PBE+D3(BJ) gives a nanosheet of ordered AlSe0.5S0.5 in P63mc, no. 186 (layer number N = 1) (remark: doubtful) a hole effective mass (harmonic mean over directions) of 3.000 mₑ.